Simulation summary

AlGa<sub>3</sub>N<sub>4</sub> (#8), -2% (010) biaxial strain
functional: PBE
distance from Al to its farthest first-shell neighbor: 1.910 Å
strain perpendicular to the (010) plane: 1.336 %

Cs<sub>2</sub>ClBr (#12)
functional: PBEsol
average volume per atom: 44 Å^3/atom

SnZrSSe<sub>3</sub> (#156), +2.4% (0001) biaxial strain
functional: r2SCAN+rVV10
average volume per atom: 26 Å^3/atom

LaAgO2 (R-3m), at 10 GPa
functional: GW (G0W0@PBE)
calculated minimum direct band gap: 3.734 eV

scheelite-type ReNaO<sub>4</sub>, +3.6% (001) biaxial strain, out-of-plane dimension fixed
functional: HSE06@PBE
calculated energy band gap: 5.3 eV

CoRuMoNb (#47), -2.4% (001) biaxial strain
functional: MACE-MPA-0 (machine-learned potential)
E<sub>strain</sub>: 15.59 meV per atom
mean in-plane stress σ<sub>∥</sub> (positive = tensile): -7.633 GPa

GeHf<sub>2</sub>O<sub>6</sub> (#21)
functional: CHGNet 0.3.0 (machine-learned potential)
average volume per atom: 22 Å^3/atom

ZnMgO<sub>2</sub> (#156), +2.4% (0001) biaxial strain
functional: rigid-ion Morse (force field)
remark: without LO-TO splitting
highest phonon wavenumber at q = 0 (without LO–TO splitting): 620 1/cm